DFT results

NbRhGe [F-43m]; PET-OMAD-S (machine-learned potential); bulk modulus B 189 GPa
Mg5CdHfO8 [Immm]; PBEsol; bulk modulus B 129 GPa
LaMo2Si2C [P4/mmm]; r2SCAN; bulk modulus B 174 GPa
Ba₂HfFeO₆ [Fm3̄m, no. 225]; PET-OMat-S (machine-learned potential); bulk modulus B 115 GPa
KNaZn₂Sb₂ [P3̄m1, no. 164]; PBEsol; bulk modulus B 29 GPa
Ti₄N₃ [Cmmm, no. 65]; PBEsol; bulk modulus B 241 GPa
sulvanite-type Cu₃VTe₄; r2SCAN; bulk modulus B 34 GPa
TiMo2SiC2 [P63/mmc]; PBEsol; bulk modulus B 260 GPa